crystal  space group  method  remark  energy of mixing from Zr2CoGe and Ti2CoGe in the Pmc21 structure [meV/atom]
ZrTiCoGe  Pmc21  MS-B86bl  doubtful: it includes the strain energy of another functional's geometry  23.08